Q: What does DFT (PBEsol) give for the (10-10) surface of MgIn2As2 (P63/mmc) (10.5 Å film)?
A: The work function Φ is 4.81 eV.

Task: estimate the HSE06 hybrid DFT result for the tetragonal Ta2MoMn(110) surface (P4/mmm) (slab thickness = 11.0 Å).
Answer: work function Φ 4.70 eV